DFT results

- Ta5VSn6 (C2/m): GAM (remark: doubtful: it includes the strain energy of another functional's geometry) ΔH_mix relative to VSn (P6/mmm) and TaSn (P6/mmm) 12.61 meV per atom